First-principles data

When Mg3TaO5 in C2/m is calculated with DFT-r2SCAN, the volume is 10.8 Å³ per atom.

When NiCu3O5 in P63/mmc is calculated with r²SCAN+U, the volume is 10.4 Å³ per atom.